First-principles data

Formula & Symmetry & Case & Functional & Remark & Result \\
\hline
AuCdGa4 & Pmn21 & - & PBE+D4 & - & calculated VBM–CBM gap 0.00 eV \\
Mn3GaN (manganese gallium nitride) & Pm-3m & - & HSE03 & - & magnetization M 1.91 μB/atom \\
In2GeSiO7 & Cm & -2% biaxial strain in the (010) plane & SevenNet-l3i5 (machine-learned potential) & - & cell volume per atom 12.7 Å^3/atom \\
ordered Ge0.75Si0.25 & P2/m & - & PBEsol & doubtful: it includes the strain energy of another functional's geometry & E_form 0.03 eV/atom \\
La2RuAlO6 & P4/mmm & - & RPBE & doubtful: it includes the strain energy of another functional's geometry & E_form -2.45 eV/atom \\
Y2WN2O2 & P-6m2 & at 2.5 GPa & MACE-MPA-0 (machine-learned potential) & - & cell volume per atom 14.3 Å^3/atom \\
β-tin germanium & I41/amd & - & TPSS & - & N(E) within ~0.2 eV of EF 0.395 states/eV per atom; ⟨vF⟩ 13.59 10⁵ m/s \\
HfNbSi2C4 & P3m1 & - & LDA & - & N(E) within ~0.4 eV of EF 0.266 states/eV per atom \\